Within r2SCAN+rVV10, Y8Ga3Te4Se (R-3m) is found to have a L* (CIELAB colour) of 63, an a* value of 4, a b* (CIELAB color) of -1 and a chroma C* of 4.

Within r²SCAN, SrRuIrAs$_2$ (I$\bar{4}$m2) is found to have a n(Ru 4d) per atom summed over filled states of 7.4, an occupied Ru 4d band center relative to the Fermi level of -2.71 eV, a n(Ir 5d) per atom summed over filled states of 8.0, an occupied Ir 5d band center relative to the Fermi level of -3.49 eV, a n(As 4s) per atom summed over filled states of 1.7 and an occupied As 4s band center relative to the Fermi level of -12.16 eV.